Simulation summary

formula; space group; system; theory; remark; result
TaV3Pd4; P-1; -; SG4; doubtful: it includes the strain energy of another functional's geometry; energy relative to the ordered I4mm structure -7.030 meV per atom
AlHf2NbO8; I-4m2; -2.4% biaxial strain parallel to (001); HLE17; -; median photon energy hν for optical transitions 8.351 eV
ZnScAlSe2Te2; C2; -; r2SCAN; -; mean bond length between the Zn site and its 4 nearest neighbours 2.582 angstrom
Zr3Pd2Ni2Bi2Sb2; Pm; -; r2SCAN; -; "lattice parameter a 7.090 angstrom; b 4.240 angstrom; lattice parameter c 7.651 angstrom; ρ 9.139 g/cc; average nearest-neighbor distance ⟨dNN⟩ 2.663 angstrom; β (conventional cell) 91.75 deg"
NaMnO2; P2/c; -; HSE06; -; calculated VBM–CBM gap 3.4 eV
VPt5; P4/mmm; -; r2SCAN; -; enthalpy of formation -0.3 eV atom⁻¹
Ag9Li; Pmmm; -; PBEsol; -; calculated VBM–CBM gap 0.0 eV
MgCu2F12; P-4m2; at a pressure of 1 GPa; r²SCAN+rVV10; -; harmonic average of the effective mass of holes over crystal directions 1.829 m_0